Calculated properties

r²SCAN + SOC run on Ge2V in Fddd finished: V orbital moment for magnetization along the b axis = 0.004 μ_B
r²SCAN + SOC run on MnRuSi2Y in I-4m2 finished: yttrium orbital moment m_orb for S ∥ c = 0.003 μ_B, manganese orbital moment m_orb for S ∥ c = 0.030 μ_B, orbital moment per Y atom (M ∥ a) = 0.001 μ_B, orbital moment per Mn atom (M ∥ a) = 0.030 μ_B
r²SCAN + SOC run on CuMnS3Sr in P21/m finished: orbital contribution to the Cu magnetic moment with spins oriented along [1 0 0.35] = 0.017 μ_B, orbital contribution to the Mn magnetic moment with spins oriented along [1 0 0.35] = -0.005 μ_B, Mn orbital moment for magnetization along the b axis = 0.005 μ_B
r²SCAN + SOC run on FeIr2Zr3 in Cmmm finished: orbital moment per Fe atom (M ∥ a) = 0.031 μ_B